Simulation summary

According to r²SCAN, rhombohedral Al₈Zr₃Sc (space group R3m, rhombohedral) has a plasma frequency of 2.01 eV, a √⟨v_F²⟩ of 2.40 ×10⁵ m/s, a bulk resistivity × electron mean free path of 33.0 ×10⁻¹⁶ Ω m², a minimum plasma energy ħω_p of 1.97 eV, a maximum Drude plasma frequency of 2.09 eV and a resistivity × MFP along the best axis of 32.0 ×10⁻¹⁶ Ω m².

According to r²SCAN, tetragonal SnRh₂Y₅ (space group I4/mcm, tetragonal) has a plasma frequency of 2.29 eV, a √⟨v_F²⟩ of 2.35 ×10⁵ m/s, a bulk resistivity × electron mean free path of 24.0 ×10⁻¹⁶ Ω m², a minimum plasma energy ħω_p of 2.22 eV, a maximum Drude plasma frequency of 2.43 eV and a resistivity × MFP along the best axis of 21.2 ×10⁻¹⁶ Ω m².

According to r²SCAN, HoRu2P2 (space group I4/mmm) has a plasma frequency of 4.37 eV, a √⟨v_F²⟩ of 5.58 ×10⁵ m/s, a bulk resistivity × electron mean free path of 15.9 ×10⁻¹⁶ Ω m², a minimum plasma energy ħω_p of 3.78 eV, a maximum Drude plasma frequency of 5.36 eV and a resistivity × MFP along the best axis of 11.4 ×10⁻¹⁶ Ω m².

At the r²SCAN level, hexagonal In₅CuY₃ (space group P6̄2m, hexagonal) shows a plasma frequency of 3.18 eV, a √⟨v_F²⟩ of 4.77 ×10⁵ m/s, a bulk resistivity × electron mean free path of 24.7 ×10⁻¹⁶ Ω m², a minimum plasma energy ħω_p of 2.50 eV, a maximum Drude plasma frequency of 3.47 eV and a resistivity × MFP along the best axis of 21.9 ×10⁻¹⁶ Ω m².

At the r²SCAN level, monoclinic Sn₂In₁₂Mg₅ (space group C2/m, monoclinic) shows a plasma frequency of 5.57 eV, a √⟨v_F²⟩ of 8.85 ×10⁵ m/s, a bulk resistivity × electron mean free path of 14.9 ×10⁻¹⁶ Ω m², a minimum plasma energy ħω_p of 5.29 eV, a maximum Drude plasma frequency of 5.97 eV and a resistivity × MFP along the best axis of 13.3 ×10⁻¹⁶ Ω m².

According to r²SCAN, CoAu3Al6 (space group P3m1) has a plasma frequency of 4.68 eV, a √⟨v_F²⟩ of 8.79 ×10⁵ m/s, a bulk resistivity × electron mean free path of 20.2 ×10⁻¹⁶ Ω m², a minimum plasma energy ħω_p of 2.79 eV, a maximum Drude plasma frequency of 5.38 eV and a resistivity × MFP along the best axis of 15.3 ×10⁻¹⁶ Ω m².

According to r²SCAN, tetragonal RhMnTaTi (space group P4mm, tetragonal) has a plasma frequency of 4.35 eV, a √⟨v_F²⟩ of 3.65 ×10⁵ m/s, a bulk resistivity × electron mean free path of 10.3 ×10⁻¹⁶ Ω m², a minimum plasma energy ħω_p of 4.04 eV, a maximum Drude plasma frequency of 4.50 eV and a resistivity × MFP along the best axis of 9.71 ×10⁻¹⁶ Ω m².

At the r²SCAN level, orthorhombic FeMn₂ (space group Cmcm, orthorhombic) shows a plasma frequency of 3.04 eV, a √⟨v_F²⟩ of 3.16 ×10⁵ m/s, a bulk resistivity × electron mean free path of 17.5 ×10⁻¹⁶ Ω m², a minimum plasma energy ħω_p of 1.67 eV, a maximum Drude plasma frequency of 4.24 eV and a resistivity × MFP along the best axis of 9.22 ×10⁻¹⁶ Ω m².

According to r²SCAN, Ca2ScPt7As3 (space group I-4m2) has a plasma frequency of 2.52 eV, a √⟨v_F²⟩ of 3.83 ×10⁵ m/s, a bulk resistivity × electron mean free path of 33.1 ×10⁻¹⁶ Ω m², a minimum plasma energy ħω_p of 2.11 eV, a maximum Drude plasma frequency of 2.70 eV and a resistivity × MFP along the best axis of 27.1 ×10⁻¹⁶ Ω m².

At the r²SCAN level, cubic PtMgCa₄ (space group F4̄3m, cubic) shows a plasma frequency of 2.42 eV, a √⟨v_F²⟩ of 3.18 ×10⁵ m/s and a bulk resistivity × electron mean free path of 28.7 ×10⁻¹⁶ Ω m².

At the r²SCAN level, tetragonal IrNdP (space group I4₁md, tetragonal) shows a plasma frequency of 3.46 eV, a √⟨v_F²⟩ of 4.15 ×10⁵ m/s, a bulk resistivity × electron mean free path of 17.9 ×10⁻¹⁶ Ω m², a minimum plasma energy ħω_p of 3.14 eV, a maximum Drude plasma frequency of 3.61 eV and a resistivity × MFP along the best axis of 16.1 ×10⁻¹⁶ Ω m².

At the r²SCAN level, SrFeRuAs2 (space group I-4m2) shows a plasma frequency of 1.74 eV, a √⟨v_F²⟩ of 3.51 ×10⁵ m/s, a bulk resistivity × electron mean free path of 59.9 ×10⁻¹⁶ Ω m², a minimum plasma energy ħω_p of 1.61 eV, a maximum Drude plasma frequency of 1.81 eV and a resistivity × MFP along the best axis of 52.1 ×10⁻¹⁶ Ω m².